ordered Cd0.5Zn0.5GeBi2 (I-4) (biaxial ε_∥ = -4.5%, (001) plane) was studied in GGA-PBEsol, where its mean atomic volume equals 31.5 Å3/atom.
BaZnGa2Al (I-4m2) was studied in r2SCAN+SOC, where its heat of formation equals -0.43 eV per atom.
Within vdW-DF2, CuScSe2 (Pmm2) (at 0.5 GPa) is found to have a computed minimum direct energy gap of 2.002 eV.
Within PBEsol0, Mg2Pb3S5 (R-3m) (ε_[1-100] = -1%, uniaxial) is found to have a mean atomic volume of 22.1 Å3/atom.
Ba3SrZnCd (Amm2) was studied in r²SCAN, where its heat of formation equals -0.19 eV per atom.
Within r²SCAN, NbIrCo2 (P4/mmm) (+0.8% biaxial strain in the (110) plane) is found to have a D(E) averaged from about 0.2 eV below to about 0.2 eV above E_F of 0.637 states/eV per atom, a ⟨v_F⟩ of 3.605 10⁵ m/s, a polarization-averaged intraband plasma energy of 4.632 eV, a ρ_0λ averaged over transport directions of 10.96 10⁻¹⁶ Ω m², an E_strained − E_unstrained of 2.849 meV atom⁻¹ and an average in-plane stress (tensile positive) of 4.424 GPa.
Within GGA-PBEsol, TaNb2Cr2Mo (Cmmm) (biaxial ε_∥ = +1.2%, (010) plane) is found to have a mean atomic volume of 15.3 Å3/atom.
ScInS2 (R3m) was studied in r²SCAN, where its electron effective mass m* equals 0.36 mₑ.